We ran hybrid DFT (HSE06) on CaRhFeAsP [Imm2, orthorhombic] and found that its theoretical band gap is 0.00 eV. We ran DD-r2SCANH on Mg2MoO5 [Cmcm, orthorhombic] (at 5 GPa) and found that its theoretical band gap is 3.70 eV.